Simulation summary

1. LaSn2Pb in P4/mmm: MACE-MPA-0 (machine-learned potential) average volume per atom 28.7 Å³ per atom
2. CoIn2Na3O6 in C2/m, #12, (0 1 0) surface, 4.7 Å film: DFT-HSE06 calculated band-gap energy 2.52 eV
3. HfSe2SnTe2 in Pm, #6, nanosheet, 1 layer: PBE+D3(BJ) energy of cleavage 0.37 J/m^2
4. ordered Ge0.5Si0.5O2 in Cmmm, #65, (0 1 0) surface, 12.3 Å film: PBE0@PBE calculated minimum direct energy gap 5.019 eV